When Rh₂HfSc (space group P4/mmm) is calculated with r2SCAN meta-GGA, the wavelength (dip in reflectance) is 420 nm and the reflectance (dip in reflectance) is 31 %.

When PdLa₃Si₂ (space group Pnma) is calculated with r2SCAN meta-GGA, the elastic constant (C44) is 39.1 GPa, the elastic constant (C55) is 28.2 GPa and the elastic constant (C66) is 34.0 GPa.

We ran HSE06 hybrid DFT on PtLa₂NaO₆ (space group P2₁/c) and found that its calculated band gap is 0.91 eV.

We ran HSE06 hybrid DFT on C₁₄H₁₀O₄Sn (space group P1̄) and found that its calculated band gap is 3.01 eV.

We ran r2SCAN+rVV10 on ZrRb₂TeS₂ (space group Cmcm) and found that its distance to the next valence band is 0.25 eV.

When cubic La₂O₃ (space group Ia3̄) is calculated with r2SCAN meta-GGA, the electron effective mass is 0.73 electron masses.

When SnAg₃ (space group P6̄m2) is calculated with r2SCAN meta-GGA, the formation energy is 0.13 eV per atom. As measured, SnAg3 (Pmmn) has a formation enthalpy of -0.0435 eV/atom (298 K).

We ran r2SCAN meta-GGA on AlRuNiSc (space group F4̄3m) and found that its nearest neighbours (Ni–Al) is 2.64 Å, its nearest neighbours (Sc–Ni) is 2.64 Å and its nearest neighbours (Sc–Ru) is 2.64 Å.

When Sc3MgN (space group C2/m) is calculated with r2SCAN meta-GGA, the resistivity times mean free path along worst axis is 73.1 ×10⁻¹⁶ Ω m².

We ran r2SCAN meta-GGA on HfNF (space group R-3m) and found that its nearest neighbours (Hf–N) is 2.13 Å and its nearest neighbours (Hf–F) is 2.37 Å.

We ran HSE06 hybrid DFT on La3AgSnS7 (space group P63) and found that its calculated least direct gap is 3.09 eV, its calculated band gap with spin-orbit coupling is 2.94 eV and its calculated least direct gap with spin-orbit coupling is 3.07 eV.

When Tm6UO12 (space group R-3) is calculated with r2SCAN meta-GGA, the hole mass (in the ab plane) is 3.0 m_e and the hole mass (along c) is 7.4 m_e.

We ran r2SCAN+U on Ni₂K₃Cl₇ (space group I4/mmm) and found that its hole mass (in the ab plane) is 4.2 m_e and its hole mass (along c) is 8.8 m_e.

When C₁₂H₁₁ClN₂O₃ (space group P2₁) is calculated with r2SCAN+rVV10, the nearest neighbours (H–O) is 0.98 Å, the nearest neighbours (H–N) is 1.04 Å, the nearest neighbours (C–H) is 1.08 Å, the nearest neighbours (C–O) is 1.24 Å, the nearest neighbours (C–N) is 1.29 Å and the nearest neighbours (C–C) is 1.36 Å.

When PtBiAgTe₃ (space group Pnma) is calculated with r2SCAN+rVV10, the states at the Fermi level is 0.18 per eV per atom.

We ran r2SCAN+U on Ni₂NaAtO₆ (space group R3) and found that its calculated least direct gap is 0.78 eV and its calculated band gap with spin-orbit coupling is 0.68 eV.

When Ir₃Rh₂Fe₄ (space group C2/m) is calculated with r2SCAN meta-GGA, the shear modulus is 117 GPa, the Young's modulus is 302 GPa, the Poisson ratio is 0.29, the density is 13.9 g/cm³, the hydrostatic bulk modulus is 241 GPa and the universal anisotropy index is 0.89.

When SnPd₃Y₄ (space group Pmm2) is calculated with r2SCAN meta-GGA, the mean Bader basin volume (Y) is 16.8 Å³, the mean Bader basin volume (Pd) is 29.7 Å³ and the mean Bader basin volume (Sn) is 33.6 Å³.

When NaAgCoBr4 (space group I-4) is calculated with r2SCAN+U+rVV10, the field gradient Vzz (Na) is 0.65 ×10²¹ V/m², the field gradient's asymmetry (Na) is 0.00, the quadrupole coupling size (Na) is 1.65 MHz, the highest NQR line (Na) is 0.823 MHz, the field gradient Vzz (Ag) is 4.54 ×10²¹ V/m² and the field gradient's asymmetry (Ag) is 0.00.

When TiZrSb (space group Pnma) is calculated with r2SCAN meta-GGA, the states at the Fermi level per eV per atom of its element (Zr 4d) is 0.59, the states at the Fermi level per eV per atom of its element (Ti 3d) is 0.77, the states at the Fermi level per eV per atom of its element (Sb 5s) is 0.005 and the states at the Fermi level per eV per atom of its element (Sb 5p) is 0.041.

When Sc₅P₃ (space group P6₃/mcm) is calculated with r2SCAN meta-GGA, the states at the Fermi level is 0.65 per eV per atom.

We ran r2SCAN meta-GGA on W2Pd3Pt4 (space group C2/m) and found that its nearest neighbours (Pd–Pt) is 2.70 Å, its nearest neighbours (W–Pd) is 2.71 Å, its nearest neighbours (W–Pt) is 2.71 Å and its nearest neighbours (Pt–Pt) is 2.75 Å.

When Ba5Y2Al2ZrO13 (space group P63/mmc) is calculated with r2SCAN meta-GGA, the density is 5.22 g/cm³.

We ran r2SCAN meta-GGA on Ti₅S₄ (space group I4/m) and found that its field gradient Vzz (S) is 1.21 ×10²¹ V/m², its field gradient's asymmetry (S) is 0.38, its quadrupole coupling size (S) is 2.03 MHz and its highest NQR line (S) is 1.04 MHz.

We ran r2SCAN meta-GGA on Hf4NiGa (space group I422) and found that its mean Bader charge (Hf) is 0.75 e, its mean Bader charge (Ni) is -1.47 e and its mean Bader charge (Ga) is -1.53 e.

When AgCuSe (space group Cmcm) is calculated with HSE06 hybrid DFT, the calculated least direct gap is 0.68 eV, the calculated band gap with spin-orbit coupling is 0.69 eV and the calculated least direct gap with spin-orbit coupling is 0.69 eV.

We ran r2SCAN+U on UInBr₆ (space group R3̄) and found that its electron density of states mass is 14 m_e, its effective density of conduction states at 300 K is 1.3e+21 per cm³, its distance to the next conduction band of its spin is 0.01 eV, its hole mass is 2.9 m_e, its hole density of states mass is 3.6 m_e and its effective density of valence states at 300 K is 1.7e+20 per cm³.

When MnHgBr₅ (space group P1̄) is calculated with r2SCAN+U+rVV10, the electron effective mass is 2.30 electron masses.

When Zn₂Pd₄La₃ (space group C2/m) is calculated with r2SCAN meta-GGA, the electrons per atom (filled shells, Zn 3d) is 10 and the band centre from the Fermi level (filled shells, Zn 3d) is -7.36 eV.

When BiNa₄KO₅ (space group C2/m) is calculated with r2SCAN meta-GGA, the nearest neighbours (Bi–O) is 2.10 Å, the nearest neighbours (Na–O) is 2.29 Å and the nearest neighbours (K–O) is 2.57 Å.

When HgCsBr₃ (space group Pm3̄m) is calculated with r2SCAN+rVV10, the formation energy is -1.17 eV per atom.

When Mo3Se3I (space group R-3) is calculated with r2SCAN meta-GGA, the field gradient Vzz (I) is 21.8 ×10²¹ V/m², the field gradient's asymmetry (I) is 0.00, the quadrupole coupling size (I) is 363 MHz and the highest NQR line (I) is 109 MHz.